Computed values

monoclinic C6H6BrNO2 in P2_1/c by r2SCAN+rVV10 => distance to the convex hull 195 meV atom⁻¹, cohesive energy 4.87 eV atom⁻¹, crystal density 2.00 g/cc